Computed values

Within DFT-r2SCAN, interstitial O2 in amorphous In-Ga-O (In:Ga = 1:5) (charge -2, as a peroxide ion, with O bonded to Ga at 2.15 Å, In at 2.17 Å, and O bonded to Ga at 1.92 Å, In at 2.28 Å) (remark: a learned potential made the glass) is found to have a O-O bond length of 1.463 Å, a highest harmonic wavenumber of the defect's atoms, with the host held of 893 cm-1 and a mean Bader charge of that O of -0.71 e.
The band of the bend of CH bonded to two C and Ru (mixed with the C-C stretch of CH bonded to two C and Ru; the 4th highest in wavenumber of 6 such; 2 modes per cell) at the reacting site after the step RuCp2 → Ru(C5H5)* + C5H5* on Ta(110) (clean) (supercell cross-section 1.2 nm²) was studied in rev-vdW-DF2 (remark: not checked against measurements; the product may have lower forms), where its infrared intensity (per cell, field normal to the surface) equals 0.6 km/mol.
Pd3Be (space group Cmcm) was studied in DFT-HSE06 (remark: not checked against measurements), where its ballistic conductance per area (across the (111) plane) equals 0.674 ×10¹⁵ S/m² and its ballistic conductance per area (mean over all planes) equals 0.626 ×10¹⁵ S/m².
C on O's site next to a vacancy of O in monoclinic HfO2 (space group P21/c) (on the O site with 4 Hf neighbours at a mean 2.20 Å and the O site with 3 Hf neighbours at a mean 2.08 Å, net spin 0 μB at charge +2 and 1 μB at charge +1, in a metastable form at charge +2) was studied in r2SCAN + one-dimensional multiphonon theory with HSE06 coupling (remark: one charge is never the lowest (negative U); a lower electronic state was found; the carrier changes its orbital on the way; from an extrapolated curve; near or past the s-wave limit, so it only shows fast capture; such values missed their lab check badly, and real capture can be far faster), where its direct multiphonon capture cross-section at 300 K (electron capture at charge +2) equals 1.7e-13 cm².
Within optB88-vdW//rev-vdW-DF2, the splitting of surface-bound MoP(PF3)2 into surface-bound Mo(PF3)2 and one phosphorus adatom on the (001) face of beta-Mo2N terminated by molybdenum and nitrogen (remark: the same calculation in rev-vdW-DF2 missed its lab check; the saddle has no imaginary mode on a rigid slab) is found to have an activation barrier from the adsorbed reactant of 0.07 eV.
gaseous SeMePh (name: methyl(phenyl)selenium) was studied in binary-encounter-Bethe (BEB) theory on Hartree-Fock orbitals with an ωB97M-V threshold (remark: not checked against measurements), where its total electron-impact ionization cross section at 8 eV equals 0.0631 Å², its total electron-impact ionization cross section at 10 eV equals 0.777 Å², its total electron-impact ionization cross section at 12 eV equals 1.93 Å², its total electron-impact ionization cross section at 15 eV equals 4.06 Å², its total electron-impact ionization cross section at 20 eV equals 8.12 Å² and its total electron-impact ionization cross section at 30 eV equals 14.0 Å².
An ordered monolayer of the thiol C10H5F17S (R-SH → RS* + ½ H2, R = 1H,1H,2H,2H-perfluorodecyl) on bare Pt(111) (3 molecules per nm², 1 per cell) was studied in optB88-vdW on rev-vdW-DF2 geometries (remark: not checked against measurements; noisy by about 0.05 eV), where its work function of the uncoated surface equals 5.99 eV.
near-interfacial V_O defect with one H atom added, a-ZrO2 on a-Al2O3 (distance from interface 1 into the amorphous ZrO2: 5.4 Å) was studied in DFT-HSE06 (remark: one site in one model; includes a wider rearrangement of the stack; its depth differs with its charge; not checked against measurements), where its binding energy (positive if bound) relative to interstitial H 5.8 Å into the amorphous ZrO2 (Fermi level at the CBM of amorphous ZrO2) equals 0.77 eV.